Calculated properties

Compound; Method; Remark; Result
a single Sb adatom on bare cubic TaN(100), distorted; RPBE; "the same calculation in r2SCAN+rVV10 missed its lab check on barriers; the saddle is unconfirmed; a soft, vacancy-free slab, unlike the real crystal"; E_d (hopping, easiest direction) 0.275 eV
a single Co adatom on Mo(110) with Mn in a quarter of its top layer; r²SCAN+rVV10; "not checked against measurements; the added element's arrangement is assumed"; E_d (hopping, easiest direction) 0.521 eV
one adsorbed tungsten atom on a dimerized Si(100)-(2×1) surface whose dimer atoms each carry a single hydrogen atom; rev-vdW-DF2; "the same calculation in r2SCAN+rVV10 missed its lab check on barriers; the adatom is metastable, as it's lower once it enters or rearranges the surface; it may sink or react before it hops; it lies within the top layers, so is no ordinary adatom; it has partly or wholly broken a bond of the surface; assumes that the spin changes freely along the path"; E_d (hopping, easiest direction) 1.114 eV
Ge/Pd(100) (single adatom); DFT (PBEsol); the same calculation in r2SCAN+rVV10 missed its lab check on barriers; "E_d (hopping, easiest direction) 1.211 eV; exchange-mechanism migration barrier of the adatom at the surface 0.768 eV"